Calculated properties

[r2SCAN] TiV4Al (space group Cmmm): bulk modulus K = 127 GPa
[r2SCAN+rVV10] monoclinic Ba2CaGa2As4 (space group C2/m): Pugh ratio (K/G) = 1.73, speed of longitudinal sound waves = 3.97 km s⁻¹, transverse elastic wave velocity vt = 2.27 km s⁻¹, mean sound velocity vm = 2.52 km s⁻¹, Debye temperature = 251 K, minimal lattice thermal conductivity (k_min) = 0.53 W/m-K
[r2SCAN] Sr2YbTaO6 (space group P21/c): magnetic moment per atom = 0.0 μB/atom
[r2SCAN] tetragonal Ta2RuPtSn2 (space group I-42d): conduction-band effective mass = 0.33 m_e